Computed values

InSb3SeTe5 (Pm) was studied in rVV10, where its bulk modulus equals 34 GPa. Within PET-OMAD-S+D3(BJ) (machine-learned potential), rhombohedral Rb<sub>3</sub>K<sub>2</sub>AgBiSb (R3m, no. 160) is found to have a bulk modulus of 17 GPa. RbKHgTe (F-43m) was studied in AM05, where its bulk modulus equals 18 GPa. monoclinic lithium yttrium chloride (LiYCl<sub>4</sub>) (C2/m, no. 12) was studied in rVV10, where its bulk modulus equals 19 GPa. monoclinic InScGaY<sub>2</sub>N<sub>5</sub> (Cm, no. 8) was studied in PET-MAD-S 1.6 (machine-learned potential), where its bulk modulus equals 130 GPa. Within DFT-PBEsol, TaNbMo8 (P-1) is found to have a bulk modulus of 264 GPa. Mg3Cd3Se2Te4 (P3m1) was studied in MACE-MPA-0 (machine-learned potential), where its bulk modulus equals 36 GPa. Within DFT-PBEsol, orthorhombic ordered Ga<sub>0.4</sub>Al<sub>0.6</sub>P<sub>0.8</sub>As<sub>0.2</sub> (Imm2, no. 44) is found to have a bulk modulus of 83 GPa. Within DFT-PBEsol, Ta2Nb2CN (Pm) is found to have a bulk modulus of 262 GPa. orthorhombic MgZn<sub>5</sub>GeO<sub>8</sub> (Immm, no. 71) was studied in DFT-PBEsol, where its bulk modulus equals 161 GPa. cubic ordered RuGa<sub>0.5</sub>Al<sub>0.5</sub> (Fm-3m, no. 225) was studied in DFT-r2SCAN, where its bulk modulus equals 226 GPa. Within vdW-DF3-opt1, Sr4Te3S (Pm-3m) is found to have a bulk modulus of 40 GPa. As measured, ZnS (F-43m) has a bulk modulus of 77.6 GPa (zincblende). sphalerite (ZnS) was studied in Stillinger-Weber (force field), where its bulk modulus equals 79 GPa. Within Stillinger-Weber (force field), Cd2Hg2ZnTe5 (R3m) is found to have a bulk modulus of 45 GPa. Within DFT-r2SCAN, zinc-blende SnC is found to have a bulk modulus of 137 GPa. BaSrAu2P2 (P-3m1) was studied in DFT-HSE06, where its bulk modulus equals 65 GPa. LiZn2GaO4 (I-42m) was studied in DFT-PBEsol, where its bulk modulus equals 116 GPa. orthorhombic TaAgAl intermetallic (Imma, no. 74) was studied in MACE-MPA-0 (machine-learned potential), where its bulk modulus equals 150 GPa. Within SevenNet-l3i5 (machine-learned potential), orthorhombic CoCu<sub>2</sub>Al intermetallic (Pmmm, no. 47) is found to have a bulk modulus of 155 GPa. tetragonal NbRuRhAl intermetallic (I-4m2, no. 119) was studied in SevenNet-l3i5 (machine-learned potential), where its bulk modulus equals 224 GPa. Ta5Pt (Cmmm) was studied in DFT-r2SCAN, where its bulk modulus equals 224 GPa. Within DFT (LDA), trigonal Cs<sub>3</sub>ClBr<sub>2</sub> (P-3m1, no. 164) is found to have a bulk modulus of 20 GPa. Within MACE-MPA-0 (machine-learned potential), Ca2NiCu (Amm2) is found to have a bulk modulus of 38 GPa. trigonal Ta<sub>4</sub>W<sub>2</sub>Mo<sub>3</sub> intermetallic (P-3m1, no. 164) was studied in DFT-PBEsol, where its bulk modulus equals 258 GPa.